First-principles data

bare Rh(111) surface, ordered monolayer of the amine C8H19N (R-NH2 → RNH2*, R = octyl), 5.36 molecules per nm², 1 per cell
functional: rev-vdW-DF2
remark: this kind of calculation missed its lab check; such tilts were far too large
tail tilt angle θ from the surface normal: 6 °